First-principles data

Formula & Symmetry & System & Theory & Shortest Cl-O distance [Å] & Shortest Cl-Ir distance [Å] & Distance of Cl from the nearest ideal O site [Å] & Length of Cl's hop [Å] \\
\hline
IrO₂ & P4₂/mnm & Cl interstitial migration, Cl substitutional on an O site by kick-out in the ground state, highest saddle of [001] migration, Cl coordinated by 6 O + 6 Ir & DFT (r2SCAN) & 2.27 & 2.31 & 1.64 & 1.43 \\